Calculated properties

A Ga atom (bonded to 5 O at 1.86 to 2.14 Å) in amorphous InGaZnO4 (a-InGaZnO4) (defect-free, quenched sample 7) was studied in r2SCAN (remark: such values missed their lab check; a learned potential made the glass), where its C_Q(⁷¹Ga) equals 19.4 MHz and its electric-field-gradient (EFG) asymmetry η equals 0.14.